First-principles data

| Compound | Symmetry | Case | Theory | Remark | Result |
|---|---|---|---|---|---|
| Na5AsO4Te | P4/nmm | - | DFT-PBEsol | - | average electron effective mass 0.33 m₀ |
| In₂ZrI₆ | R3̄ | 2D sheet, layer count 1 | r²SCAN+rVV10 | - | E_vac − E_CBM 4.14 eV |
| cubic barium metastannate | Pm3̄m | substitutional lutetium on the tin site (LuSn), 1/8 substitution | DFT-r2SCAN | doubtful | total magnetic moment per cell 0.325 μB; highest spin magnetic moment among all atomic sites 0.028 μB |
| ZrFeNiSi₂ | I4̄m2 | - | DFT-PBEsol | - | V/N 13.3 Å^3/atom |
| Pb₂SnMgTeS₃ | P1̄ | - | DFT-PBEsol | doubtful: the gap is so narrow that the bands may be inverted | average electron effective mass 0.24 m₀ |
| W₂VReS₈ | Pmm2 | neutral antisite vanadium on the tungsten sublattice (site 1 of 2), 24-atom supercell, elemental reference states | DFT (LDA) | doubtful: it includes the strain energy of another functional's geometry | E_f -0.16 eV |
| MoAl | Fd3̄m | (110) slab, 4.4 Å thick layer | DFT-r2SCAN | - | average DOS within approximately ±0.2 eV of the Fermi level 1.075 states/eV per atom |
| Bi₅SbSe₂Te₇ | Cm | - | PET-OMat-S+D3(BJ) (machine-learned potential) | - | heat of formation -0.26 eV/atom |
| In₄N₂PAs | R3m | substitutional oxygen on the nitrogen site (ON) (site 2 of 2), 1/8 substitution | r²SCAN+SOC | - | average DOS within approximately ±0.4 eV of the Fermi level 0.107 states/eV per atom |
| Pd₄Au₃Al | I4/mmm | neutral gold vacancy (VAu) (next to 4 Au and 8 Pd), supercell of 32 atoms | HSE12s | - | average DOS within approximately ±0.4 eV of the Fermi level 0.198 states/eV per atom |
| Sc₄Ag₂InAl | R3̄m | (101̄0) slab, 5.6 Å thick layer | r²SCAN+D3(BJ)-ATM | - | average DOS within approximately ±0.2 eV of the Fermi level 0.836 states/eV per atom |
| In₃AlP₂As₂ | Fmm2 | - | DFT-HSE06 | - | isotropic shear modulus μ (Hill approximation) 36.13 GPa; isotropic Young's modulus in the Voigt–Reuss–Hill (VRH) scheme 92.09 GPa; Poisson's ratio (Hill) 0.274; Vickers hardness (empirical model) 5.456 GPa; aggregate compressional wave velocity V_P 4.945 km/s; transverse acoustic velocity v_T in polycrystalline form 2.758 km/s |
| Ag₂ZnSiO₄ | Pc | - | TPSSh | - | calculated largest eigenvalue gap in the neighborhood of the Fermi level 1.511 eV; calculated highest occupied to lowest unoccupied eigenvalue gap 1.511 eV |
| Ag₂S₃ | Fdd2 | (010) slab, 12.3 Å thick layer | HISS | - | calculated band gap E_g 2.87 eV |
| Hf₄NiSn | P4/mcc | - | SevenNet-0 (machine-learned potential) | - | lowest Γ-point phonon frequency excluding acoustic modes (imaginary reported as negative) 39.68 1/cm |
| MgP₂ | Pna2₁ | neutral phosphorus vacancy (VP) (site 2 of 2), supercell size: 48 atoms, chemical potential limit: Mg-rich | DFT (LDA) | doubtful: it includes the strain energy of another functional's geometry | E_f 1.90 eV |